Simulation summary

Compound & Symmetry & Case & Theory & Result \\
\hline
ordered Ba0.5Sr0.5Zn & R3m & neutral missing barium atom (V_Ba), 28-atom cell & DFT-PBEsol & near-Fermi-level density of states (DOS, window half-width ≈ 0.4 eV) 0.896 states/eV per atom \\
CoRuMgGe & F-43m & - & DFT-r2SCAN & a-axis lattice constant 5.914 Å \\
Zr2O & Pnnm & (001) surface plane, 9.6 Å film & DFT-r2SCAN & average nearest-neighbor distance 2.213 Å; vertical distance between the film's topmost and bottommost nuclei 7.767 Å; closest atom–atom distance 2.143 Å \\
HfZrB4 & P6/mmm & (11-20) surface, 7.9 Å film & DFT-PBEsol & near-Fermi-level density of states (DOS, window half-width ≈ 0.2 eV) 0.447 states/eV per atom \\